Calculations on MoTaN (11-20) (space group R3m) (4.4 Å film) with BEEF-vdW (remark: doubtful: it includes the strain energy of another functional's geometry) yield a surface energy of 2.6 J m-2.
Calculations on HgSnS2 (11-20) (space group P-3m1) (10.9 Å film) with r2SCAN+D3(BJ)-ATM yield a surface energy of 0.5 J m-2.
Calculations on VHf2N3 (10-10) (space group P-3m1) (10.8 Å film) with SevenNet-l3i5 (machine-learned potential) yield a surface energy of 2.0 J m-2.
With BEEF-vdW, we obtain for cerium disulfide (100) (space group P4/nmm) (16.0 Å film) (remark: doubtful: it includes the strain energy of another functional's geometry) a surface energy of 0.3 J m-2.
With PET-OMAD-S+D3(BJ) (machine-learned potential), we obtain for the (11-20) surface of Zn5S2SeTe2 (space group R3m) (6.0 Å film) a surface energy of 0.6 J m-2.
Calculations on Zn3BeS2Se2 (11-20) (space group R3m) (5.7 Å film) with r2SCAN+D3(BJ)-ATM yield a surface energy of 0.6 J m-2.
Calculations on NiRu3Y4 (100) (space group I4/mmm) (4.7 Å film) with r2SCAN meta-GGA yield a surface energy of 1.4 J m-2.
With PET-OMat-S (machine-learned potential), we obtain for ordered Ga0.2Al0.8N (110) (space group I4/m) (9.1 Å film) a surface energy of 1.8 J m-2.
With DFT (PBEsol), we obtain for samarium dihydride (110) (space group Fm-3m) (9.6 Å film) a surface energy of 0.9 J m-2.
With r2SCAN+SOC, we obtain for ordered In0.5Ga0.5Sb (010) (space group Pmn2_1) (18.0 Å film) (remark: doubtful: it includes the strain energy of another functional's geometry) a surface energy of 0.5 J m-2.
Calculations on InZnCsP2 (010) (space group C2/m) (8.3 Å film) with DFT (PBEsol) yield a surface energy of 0.5 J m-2.
With PET-OMat-S (machine-learned potential), we obtain for the (110) surface of WPtNi (space group I4mm) (5.8 Å film) a surface energy of 2.6 J m-2.
Calculations on the (11-20) surface of GaAlPAs (space group P3m1) (5.9 Å film) with PET-OMat-S (machine-learned potential) yield a surface energy of 0.7 J m-2.
With PET-OMat-S (machine-learned potential), we obtain for the (110) surface of V5W4Cr (space group P4/mmm) (6.4 Å film) a surface energy of 2.9 J m-2.
Calculations on PdHfSi2 (010) (space group Pmc2_1) (20.9 Å film) with DFT-LDA (remark: doubtful: it includes the strain energy of another functional's geometry) yield a surface energy of 2.9 J m-2.
With DFT-LDA, we obtain for ScMg5Ca4 (110) (space group P4/mmm) (8.0 Å film) (remark: doubtful: it includes the strain energy of another functional's geometry) a surface energy of 0.8 J m-2.
Calculations on the (010) surface of La2Fe2Al2C (space group C2/m) (10.5 Å film) with HSE06 hybrid DFT (remark: doubtful: it includes the strain energy of another functional's geometry) yield a surface energy of 1.7 J m-2.
With HISS, we obtain for InAuZr (11-20) (space group P6_3mc) (4.6 Å film) (remark: doubtful: it includes the strain energy of another functional's geometry) a surface energy of 1.4 J m-2.
With DFT (PBEsol), we obtain for CaBaC2O6 (010) (space group P2_1/m) (10.4 Å film) a surface energy of 0.8 J m-2.
Calculations on the (110) surface of Y5PdCu4 (space group P4/mmm) (4.9 Å film) with r2SCAN meta-GGA yield a surface energy of 1.1 J m-2.
Calculations on HgCu2GeSe2Te2 (110) (space group Fmm2) (6.0 Å film) with DFT-LDA (remark: doubtful: it includes the strain energy of another functional's geometry) yield a surface energy of 0.7 J m-2.
Calculations on BaI4 (100) (space group P-1) (5.7 Å film) with r2SCAN meta-GGA yield a surface energy of 0.1 J m-2.
Calculations on HfMgAs2 (11-20) (space group R3m) (3.8 Å film) with PET-OMAD-S (machine-learned potential) yield a surface energy of 0.8 J m-2.
Calculations on the (11-20) surface of CdZn3S4 (space group R3m) (3.9 Å film) with PET-OMAD-S+D3(BJ) (machine-learned potential) yield a surface energy of 0.6 J m-2.